First-principles data

Interstitial Cr in ZrC [Fm-3m] was studied in r2SCAN meta-GGA, where its Bader charge on Cr equals 0.93 e, its Cr magnetic moment equals 0 Bohr magnetons, its relaxation volume equals 19.6 Å³, its minimum Cr-C distance equals 1.90 Å and its minimum Cr-Zr distance equals 2.42 Å.
Within r2SCAN meta-GGA, Cr hopping between interstitial positions in TiSi2 (titanium disilicide) [Fddd] (axes a < b < c) is found to have a Q_Bader(Cr), lowest-energy state of -0.34 e, a Cr magnetic moment in the lowest-energy configuration of 0 Bohr magnetons, a defect-induced volume change upon relaxation, lowest-energy state of 16.6 Å³, a minimum Cr-Si distance in the ground state of 2.10 Å and a minimum Cr-Ti distance in the ground state of 2.46 Å.
Cr diffusion by exchange with a vacancy in RhAl (rhodium aluminide) [Pm-3m] (on Al's site, paired with a vacancy of Al) was studied in r2SCAN meta-GGA, where its Q_Bader(Cr), lowest-energy state equals 0.91 e, its Cr magnetic moment in the lowest-energy configuration equals 3.12 Bohr magnetons, its defect-induced volume change upon relaxation, lowest-energy state equals -4.6 Å³, its minimum Cr-Rh distance in the ground state equals 2.59 Å and its minimum Cr-Al distance in the ground state equals 2.94 Å.
Within r2SCAN meta-GGA, Cr diffusion by exchange with a vacancy in TiSi (titanium monosilicide) [Pnma] (on Ti's site, paired with a vacancy of Ti, axes b < c < a) is found to have a Bader charge on Cr at the saddle point of 0.66 e, a transition-state chromium magnetic moment of 2.48 Bohr magnetons, a relaxation volume at the saddle point of 1.5 Å³, a minimum Cr-Si distance at the transition state of 2.52 Å and a minimum Cr-Ti distance at the transition state of 3.19 Å.